Computed values

Task: estimate the PET-OMat-S (machine-learned potential) result for trigonal PbSi2GeSn2 (P3m1, #156).
Answer: single-crystal elastic constant C44 25.12 GPa, highest zone-center phonon frequency of the computed cell 315.6 cm-1 and Si3GeSn2–Pb3GeSn2 mixing energy (P3m1 endmembers as reference) 60.23 meV atom⁻¹

Q: What does GGA-PBE give for the orthorhombic Ga2AlSb3 (100) surface (Imm2, #44) (6.6 Å film)?
A: The CBM depth below vacuum is 4.58 eV.